Calculated properties

According to r²SCAN+rVV10, the reaction B-O-H* + Ti(OMe)4 → B-O-Ti(OMe)3* + MeOH (next cycle's ligand exchange; following O-H* + BCl3 → O-BCl2* + HCl and then O-BCl2* + H2O → O-BCl(OH)* + HCl and then O-BCl(OH)* + H2O → O-B(OH)2* + HCl; the grafted B is bonded to one O of the surface) on OH-terminated α-cristobalite SiO2(101) with 4.9 OH nm⁻² as single silanols (1.63 nm² supercell) has a highest occupied level of the slab relative to the vacuum level after the reaction and removal of any gaseous product of -6.90 eV, a vacuum-aligned lowest empty level of the slab after reaction and purge of any gaseous product of -2.49 eV and a change in outward dipole moment per cell from the pre-reaction to the post-reaction surface (any gaseous product removed) of 0.27 e Å.
At the r²SCAN+rVV10 level, the etch step CHF3(g) → CHF (on 1 N) + 2 F (each on 1 Si), with the surface's Si-N parted, and Si-N and Si-N formed (CHF3 breaking its C-F bond) on bare β-Si3N4(0001) (1.50 nm² cell) (remark: the surface is metastable, as it has a lower form) shows a highest occupied level of the slab relative to the vacuum level before reaction of -6.21 eV, a slab LUMO energy vs. vacuum before the reaction step of -3.33 eV, a dipole change Δμ per cell along the outward surface normal (TS minus starting surface) of 0.53 e Å and a partial atomic charge (Hirshfeld) of the reacting Si in the transition structure of 0.45 e.